{"formula": "diamond cubic Si", "case": "Sc interstitial (Sc_i), overall spin moment 1 μB when the defect charge is +2, 2 μB when it is +1", "xc": "DD-r²SCAN", "remark": "the spin is unsure; such values missed their lab check", "Eem^vert (e⁻ capture, initial q = +2) [eV]": 0.60, "vertical optical ionization energy, electron to the conduction band, initial charge state +1 [eV]": 0.72, "classical (Franck-Condon) emission energy for radiative hole capture at charge +1 [eV]": 0.43, "vertical photoionisation energy for hole release from charge state +2 [eV]": 0.55}
{"formula": "α-quartz SiO2", "sg": "P3221", "case": "interstitial Fe, net spin 4 μB at charge 0 and 3 μB at charge -1", "xc": "DD-r²SCAN", "remark": "such values missed their lab check", "Eem^vert (e⁻ capture, initial q = 0) [eV]": 0.56, "vertical optical ionization energy, electron to the conduction band, initial charge state -1 [eV]": 3.14, "classical (Franck-Condon) emission energy for radiative hole capture at charge -1 [eV]": 7.44, "vertical photoionisation energy for hole release from charge state 0 [eV]": 10.02}
{"formula": "monoclinic HfO2", "sg": "P2_1/c, monoclinic", "case": "La replacing Hf (La_Hf), overall spin moment 2 μB when the defect charge is +1, 1 μB when it is 0", "xc": "HSE", "remark": "the same atoms are lower as another defect; such energies were too low in their lab check", "Eem^vert (e⁻ capture, initial q = +1) [eV]": 3.88}
{"formula": "zinc-blende InP", "sg": "F-43m", "case": "Li on In's site, net spin 1 μB at charge -1 and 0 μB at charge -2", "xc": "HISS", "remark": "such values missed their lab check", "Eem^vert (e⁻ capture, initial q = -1) [eV]": 0.66, "vertical photoionisation energy for hole release from charge state -1 [eV]": 1.07}
{"formula": "4H-SiC", "sg": "P63mc", "case": "interstitial N, net spin 1 μB at charge +2 and 0 μB at charge +1", "xc": "HISS", "remark": "such values missed their lab check", "Eem^vert (e⁻ capture, initial q = +2) [eV]": 2.79, "vertical photoionisation energy for hole release from charge state +2 [eV]": 0.89}
{"formula": "wurtzite GaN", "case": "F–vacancy defect pair (F_N–v_Ga), overall spin moment 1 μB when the defect charge is 0, 0 μB when it is -1", "xc": "HSE", "remark": "such energies were too low in their lab check", "Eem^vert (e⁻ capture, initial q = 0) [eV]": 1.03, "vertical optical ionization energy, electron to the conduction band, initial charge state -1 [eV]": 2.23, "classical (Franck-Condon) emission energy for radiative hole capture at charge -1 [eV]": 0.98, "vertical photoionisation energy for hole release from charge state 0 [eV]": 2.18}
{"formula": "hafnon (HfO4Si)", "case": "missing Hf atom (v_Hf), overall spin moment 1 μB when the defect charge is -1, 0 μB when it is -2", "xc": "DD-r²SCAN", "remark": "one charge is never the lowest (negative U); such values missed their lab check", "Eem^vert (e⁻ capture, initial q = -1) [eV]": 4.55, "vertical optical ionization energy, electron to the conduction band, initial charge state -2 [eV]": 7.63, "classical (Franck-Condon) emission energy for radiative hole capture at charge -2 [eV]": 0.95, "vertical photoionisation energy for hole release from charge state -1 [eV]": 4.03}
{"formula": "zinc-blende SiGe", "sg": "F-43m", "case": "interstitial vanadium (V, which isn't a vacancy), an ordered alloy, net spin 2 μB at charge +1 and 1 μB at charge 0, in a metastable form at charge +1", "xc": "DD-r²SCAN", "remark": "the spin is unsure; such values missed their lab check", "Eem^vert (e⁻ capture, initial q = +1) [eV]": 0.20, "vertical optical ionization energy, electron to the conduction band, initial charge state 0 [eV]": 0.40, "classical (Franck-Condon) emission energy for radiative hole capture at charge 0 [eV]": 0.70, "vertical photoionisation energy for hole release from charge state +1 [eV]": 0.89}